With DFT-r2SCAN, we obtain for CsSc(SO$_{4}$)$_{2}$ (P$\bar{3}$m1) an energy spacing of the two uppermost valence bands of 0.00 eV.

Calculations on SrIn$_{2}$Te$_{2}$Se$_{2}$ (Cccm) with r2SCAN+rVV10 yield an energy spacing of the two uppermost valence bands of 0.00 eV.

With DFT-r2SCAN, we obtain for BaSrZnF$_{6}$ (P$\bar{3}$1c) an energy spacing of the two uppermost valence bands of 0.00 eV.

With r2SCAN+rVV10, we obtain for RbSnBrCl$_{2}$ (P2$_{1}$/m) an energy spacing of the two uppermost valence bands of 0.00 eV.

Calculations on Lu(SeO$_{3}$)F (P2$_{1}$/m) with DFT-r2SCAN yield an energy spacing of the two uppermost valence bands of 0.00 eV.

With DFT-r2SCAN, we obtain for MgSnF$_{4}$ (P$\bar{1}$) an energy spacing of the two uppermost valence bands of 1.24 eV.

With r2SCAN+rVV10, we obtain for C$_{15}$H$_{17}$N$_{5}$O (P$\bar{1}$) an energy spacing of the two uppermost valence bands of 0.08 eV.

Calculations on C8H9FN6O (P-1) with r2SCAN+rVV10 yield an energy spacing of the two uppermost valence bands of 0.16 eV.

Calculations on Cs2AgYBr6 (Fm-3m) with r2SCAN+rVV10 yield an energy spacing of the two uppermost valence bands of 0.00 eV.

Calculations on Pr3SbO7 (Cmcm) with DFT-r2SCAN yield an energy spacing of the two uppermost valence bands of 0.02 eV.

Calculations on Ca$_{2}$Hf$_{3}$S$_{8}$ (C2/m) with DFT-r2SCAN yield an energy spacing of the two uppermost valence bands of 0.03 eV.

Calculations on K$_{2}$C$_{6}$O$_{4}$Br$_{2}$·2H$_{2}$O (P2$_{1}$/c) with r2SCAN+rVV10 yield an energy spacing of the two uppermost valence bands of 0.00 eV.

With r2SCAN+rVV10, we obtain for Ca7SBr12 (R-3) an energy spacing of the two uppermost valence bands of 0.00 eV.

With DFT-r2SCAN, we obtain for Mo$_{2}$O$_{3}$(PO$_{4}$)$_{2}$ (P2$_{1}$/m) an energy spacing of the two uppermost valence bands of 0.28 eV.

Calculations on CaIn$_{2}$P$_{2}$ (P6$_{3}$/mmc) with DFT-r2SCAN yield an energy spacing of the two uppermost valence bands of 0.89 eV.

Calculations on CsYS$_{4}$ (P4/nbm) with r2SCAN+rVV10 yield an energy spacing of the two uppermost valence bands of 0.75 eV.